bixbyite indium oxide, magnesium-molybdenum pair (MgIn–MoIn), charge +2, on the In site with 6 O at 2.18 Å and the In site with 6 O at 2.13 to 2.23 Å, atom: Mo with 6 O at 1.82 to 2.16 Å, part of the defect by r²SCAN -> Bader charge of Mo (ground state) 2.78 e
Mo(110) (clean surface), surface Mo atom (bonded to 10 Mo, and to C of the adsorbate; 0.1 Å above the adsorbate-free surface's top heavy atom) beside intact adsorbed COS, coverage 0.89 per nm² by r2SCAN on r2SCAN+rVV10 geometries (remark: partly dissociated, with a bond stretched by over 18%; at best metastable, as a reacted form is lower) -> Bader charge of Mo (ground state) 0.26 e, Bader charge of Mo (with the core hole, counting its charge) -0.19 e
amorphous Al2O3 sandwiched between Mo(110) electrodes with 6.2 additional O atoms/nm², Mo atom (bonded to 1 O at 2.08 Å, 1 H at 2.13 Å and 6 Mo at 2.58 to 3.20 Å; bonded to the added H; in the electrode's outer plane) at H on O's site (1.0 Å outside the electrode's outer plane) in a stack by r²SCAN (remark: one small model of the interface; the stack has a lower, rebuilt form) -> Bader charge of Mo (ground state) 0.37 e
Pt(111) (clean surface), Mo atom (in Cl3MoO; bonded to O and 3 Cl, and to Pt of the surface) of the adsorbed product of the step MoOCl4 → MoOCl3* + Cl*, coverage 0.94 per nm² by r2SCAN on r2SCAN+rVV10 geometries (remark: the program warned about the relaxation's electronic state; the product may have lower forms) -> Bader charge of Mo (ground state) 2.01 e, Bader charge of Mo (with the core hole, counting its charge) 1.59 e, local spin moment of Mo (ground state) 0.73 μB, local spin moment of Mo (with the core hole) 0.00 μB, adsorbate's gain of Bader electrons with the core hole (which overstates the charge transfer) 1.11
amorphous SiO2 sandwiched between Mo(110) electrodes with 1.8 additional O atoms/nm², Mo atom (bonded to 1 N at 2.14 Å, 8 Mo at 2.58 to 3.19 Å and 1 Si at 2.58 Å; bonded to the added N; in the electrode's outer plane) at N on O's site (1.5 Å outside the electrode's outer plane) in a stack by r²SCAN (remark: one small model of the interface; the stack has a lower, rebuilt form) -> Bader charge of Mo (ground state) 0.36 e